We ran DFT-r2SCAN on the Zr_Sc defect in Sc2RuBi [P4/mmm] (1 in 16) and found that its unit-cell parameter a is 3.265 Å, its lattice parameter c is 7.937 Å, its average bond length at the dopant site (13 nearest neighbors) is 3.125 Å and its change in cell volume per atom is 0.086 %.
When LiAgC2 (11-20) [P-6m2] (3.8 Å film) is calculated with optB88-vdW, the computed Eg^dir is 3.227 eV.
We ran r²SCAN+SOC on Sc3RuRh2Ga3 (10-10) [P-62m] (18.9 Å film) and found that its E_vac − EF is 3.88 eV.
We ran r²SCAN+rVV10 on the Ti_Hf defect in MgHfPd2 [Fm-3m] (1 in 8) and found that its density of states N(E) averaged over approximately EF ± 0.4 eV is 0.583 states/eV per atom.
We ran DFT-PBEsol on the Nb_Hf defect in Hf2TiTaN [P4/mmm] (1 in 12) and found that its substitutional energy is 0.28 eV.
When the Li_Cu defect in KH3Cu2S2O10 [C2/m] (1 in 4) is calculated with DFT-r2SCAN, the substitutional energy is -2.36 eV.
We ran WC on the W_Cu defect (4-fold site) in Cu4O3 [I4_1/amd] (1 in 16) (remark: doubtful: it includes the strain energy of another functional's geometry) and found that its substitutional energy is -0.93 eV.
When the (001) surface of FeCu8 [I4/mmm] (5.3 Å film) is calculated with DFT-HSE06 (remark: not the ground state; doubtful), the spin polarization ratio near the Fermi energy is 1.74 %.
When a 2D slab of PtInF6 [C2/m] (1 layer) is calculated with r²SCAN+D3(BJ) (remark: doubtful: the average over energy may be far from the value at the Fermi level itself, and can even change the other way), the density of states N(E) averaged over approximately EF ± 0.2 eV is 0.644 states/eV per atom.
When Pb substituting for Au in AuCuIn2Te4 [I-42m] (1 in 5) is calculated with mBEEF (remark: doubtful: it includes the strain energy of another functional's geometry), the substitutional energy is 0.64 eV.
When the (110) surface of CaSc4Zn5 [P4/mmm] (9.5 Å film) is calculated with DFT (LDA) (remark: doubtful: it includes the strain energy of another functional's geometry), the E_surf is 1.32 J m⁻².
When BaAgSF (100) [P4/nmm] (8.4 Å film) is calculated with DFT-PBEsol, the computed electronic band gap is 1.56 eV.
We ran AM05 on CsIBr [Cm] and found that its heat of formation is -1.24 eV atom⁻¹.
We ran HSEsol on the (001) surface of SrMgAg [Pnma] (8.8 Å film) and found that its computed electronic band gap is 0.00 eV.
We ran DFT (LDA) on ScSb3Se4Te2 [Cm] and found that its computed Eg^dir is 0.812 eV.
We ran DFT-PBEsol on Cr substituting for Mg in NiAs-type MgTe [P63/mmc] (1 in 24) and found that its total magnetization of the cell is 4 μB and its largest local magnetic moment (spin contribution) is 3.698 μB.
We ran OFR2 on Ti3SnC (100) [P4/mbm] (11.8 Å film) (remark: doubtful: it includes the strain energy of another functional's geometry) and found that its E_surf is 2.10 J m⁻².
We ran PBEsol+U on the neutral H_i defect in H3CuZnO3Cl [P2_1/m] (36-atom cell) and found that its total magnetization of the cell is 3 μB and its largest local magnetic moment (spin contribution) is 0.659 μB.
When a neutral Re vacancy in Ba2ZnReO6 [Fm-3m] (40-atom cell) is calculated with MS-B86bl, the total magnetization of the cell is 1 μB and the largest local magnetic moment (spin contribution) is 0.078 μB.
We ran SOGGA on the Bi_Sn defect (10-fold site) in Ti7Sn4 [C2/m] (1 in 12) and found that its density of states N(E) averaged over approximately EF ± 0.4 eV is 1.060 states/eV per atom.
We ran DFT-PBEsol on the neutral Mg_Au defect (9-fold site) in SrMg6Au4 [P-6m2] (33-atom cell) and found that its density of states N(E) averaged over approximately EF ± 0.4 eV is 0.448 states/eV per atom.
We ran DFT-PBEsol on Cs2AgIrCl6 (110) [Fm-3m] (10.7 Å film) and found that its E_surf is 0.26 J m⁻².
When the neutral Ga_Cu defect in Pt2CuGa [I4/mmm] (32-atom cell) is calculated with rev-vdW-DF2, the density of states N(E) averaged over approximately EF ± 0.4 eV is 0.247 states/eV per atom.
When TiTa2WN4 [P3m1] is calculated with PET-OMat-S (machine-learned potential), the cell volume per atom is 10.5 Å3/atom.